According to HSE06, Cl at the F position (ClF) in tetragonal SrCuF4 (I4/mcm) (1 in every 16 substituted) has a calculated E_LUMO − E_HOMO of 4.630 eV, a total spin magnetic moment of the cell of 4 μB and a largest local spin magnetic moment μ_spin of 0.832 μB.

At the r2SCAN0 level, neutral interstitial Cl (Cl_i) in rhombohedral Rb2ScInCl6 (R-3) (cell size N_atoms = 30) shows a calculated E_LUMO − E_HOMO of 2.395 eV, a total spin magnetic moment of the cell of 1 μB and a largest local spin magnetic moment μ_spin of 0.302 μB.

At the HSE06+D3(BJ) level, Se at the Te position (SeTe) (site 1 of 3) in rhombohedral Sb4Te3 (R-3m) (4.17% Se-doped) shows a calculated E_LUMO − E_HOMO of 0.110 eV.

At the HSE06 level, a neutral Rh interstitial in ZrRhAs (F-43m) (24-atom cell) shows a calculated E_LUMO − E_HOMO of 0.470 eV, a total spin magnetic moment of the cell of 1 μB and a largest local spin magnetic moment μ_spin of 0.595 μB.

According to HSE06, C at the O position (CO) (site 3 of 4) in orthorhombic LaTaO4 (1 in every 16 substituted) has a calculated E_LUMO − E_HOMO of 2.001 eV, a total spin magnetic moment of the cell of 2 μB and a largest local spin magnetic moment μ_spin of 1.081 μB.

At the HSE06 level, Al at the Hg position (AlHg) (site 2 of 2) in trigonal Cd4Hg2Se5Te (P3m1) (1 in every 6 substituted) shows a calculated E_LUMO − E_HOMO of 0.000 eV.

According to LDA, W at the Mg position (WMg) in chalcopyrite MgGeAs2 (1 in every 10 substituted) has a calculated E_LUMO − E_HOMO of 0.265 eV.

At the PBEsol level, F substituting for O (site 1 of 5) in CdZn7O8 (Pmm2) (1 in 16) shows a calculated E_LUMO − E_HOMO of 0.000 eV.

At the rVV10 level, Cu at the Sb position (CuSb) in rhombohedral Sb2Te3 (25% Cu-doped) shows a calculated E_LUMO − E_HOMO of 0.000 eV.

At the HSE06 level, O substituting for F (next to 2 Co) in Ag2CoAlF7 (Imma) (1 in 28) (remark: doubtful: two programs disagree under PBEsol) shows a calculated E_LUMO − E_HOMO of 2.043 eV.

At the HSE06 level, Se at the As position (SeAs) in trigonal In4PAsSb2 (P3m1) (1 in every 4 substituted) shows a calculated E_LUMO − E_HOMO of 0.000 eV.

At the LC-ωPBE level, Na at the Nb position (NaNb) in wolframite-type ScNbO4 (1 in every 4 substituted) shows a calculated E_LUMO − E_HOMO of 6.279 eV, a total spin magnetic moment of the cell of 4 μB and a largest local spin magnetic moment μ_spin of 0.847 μB.

According to LDA, Br at the Se position (BrSe) (site 3 of 5) in trigonal HfZr2SSe5 (P3m1) (1 in every 20 substituted) has a calculated E_LUMO − E_HOMO of 0.000 eV.

According to HSE06, Ti substituting for W in NiWO4 (P2/c) (1 in 4) (remark: not the ground state) has a calculated E_LUMO − E_HOMO of 1.460 eV, a total spin magnetic moment of the cell of 6 μB and a largest local spin magnetic moment μ_spin of 1.736 μB.

At the HSE06 level, a neutral Se-site vacancy (VSe) in trigonal Bi3Te2Se (P-3m1) (cell size N_atoms = 36) shows a calculated E_LUMO − E_HOMO of 0.140 eV.

According to MS-B86bl, scrutinyite (PbO2) has a calculated E_LUMO − E_HOMO of 0.000 eV.

At the HSE06 level, a neutral P-on-Ga antisite (PGa) in orthorhombic InGaPSb (I2_12_12_1) (cell size N_atoms = 32) shows a calculated E_LUMO − E_HOMO of 0.000 eV.

At the r2SCAN+rVV10 level, Cl at the Te position (ClTe) (site 1 of 4) in trigonal Mo4S3SeTe4 (P3m1) (1 in every 12 substituted) shows a calculated E_LUMO − E_HOMO of 0.000 eV.

According to PBEsol, Pt on a lattice site (PtSi) in hexagonal diamond Si (P6_3/mmc) (1 in every 48 substituted) has a calculated E_LUMO − E_HOMO of 0.188 eV.

At the HSE06 level, Tl at the Hg position (TlHg) (site 3 of 4) in monoclinic CdHg2Te3 (Pm) (1 in every 8 substituted) shows a calculated E_LUMO − E_HOMO of 0.000 eV.

According to HSE06, orthorhombic Y7PbN8 (Fmmm) (close dopant pair) has a calculated E_LUMO − E_HOMO of 0.000 eV.

At the MS-PBEl level, trigonal SrRu2O6 (P-31m) shows a calculated E_LUMO − E_HOMO of 0.000 eV.

At the HSE06 level, In substituting for Hg in FrLiHgS2 (I-4m2) (20% In) shows a calculated E_LUMO − E_HOMO of 0.000 eV.

According to r2SCAN+SOC, Mn substituting for In in zinc-blende InAs (F-43m) (25% Mn) has a calculated E_LUMO − E_HOMO of 0.000 eV.

At the r2SCAN level, a neutral Cd-site vacancy (VCd) (site 7 of 7) in rhombohedral Cd7HgS7Se (R3m) (cell size N_atoms = 48) shows a calculated E_LUMO − E_HOMO of 0.000 eV.

According to PBEsol, Cd at the Mn position (CdMn) (next to 4 Co and 4 Mn) in cubic Mn2CoAl (F-43m) (1 in every 16 substituted) (remark: doubtful) has a calculated E_LUMO − E_HOMO of 0.000 eV.

As measured, undoped TiS2 (C6 (CdI2 type), P-3m1) has an optical gap of 0.7 eV (298 K, near-stoichiometric, slightly Ti-rich). According to r2SCAN+D3(BJ), Ag at the Ti position (AgTi) in 1T-TiS2 (P-3m1) (1 in every 9 substituted) has a calculated E_LUMO − E_HOMO of 0.000 eV and a calculated max. energy gap near EF of 0.216 eV.

According to PBEsol, Bi substituting for Ge in ZrGeSiN4 (I212121) (1 in 4) has a calculated E_LUMO − E_HOMO of 0.000 eV.

According to r2SCAN, a neutral Cr-site vacancy (VCr) in a sheet of Cr2PdTe6 (cell size N_atoms = 36) (remark: doubtful: the moment doesn't fit the electron count, so bands are partly filled on this k-mesh) has a calculated E_LUMO − E_HOMO of 0.000 eV.

According to HSE06, hexagonal TaNb4V2N7 (P-6m2) has a calculated E_LUMO − E_HOMO of 0.000 eV.

At the HISS level, Si at the N position (SiN) (site 1 of 3) in orthorhombic Mg3CrN4 (Pmn2_1) (6.25% Si-doped) shows a calculated E_LUMO − E_HOMO of 1.324 eV, a total spin magnetic moment of the cell of 1 μB and a largest local spin magnetic moment μ_spin of 1.056 μB.

At the LDA level, Tl substituting for Cd (site 5 of 5) in Cd5Zn5S8Te2 (P1) (1 in 10) shows a calculated E_LUMO − E_HOMO of 0.000 eV.